Computed values

When tetragonal CoPt₄ (space group I4/mmm, No. 139) (+1.6% equibiaxial strain in (001)) is calculated with EAM (force field), the mean atomic volume is 14.3 Å^3/atom.
When tetragonal Co₄PtPd₂Ni₃ (space group P4mm, No. 99) (external pressure of 5 GPa) is calculated with PET-OMat-S (machine-learned potential), the mean atomic volume is 12.0 Å^3/atom.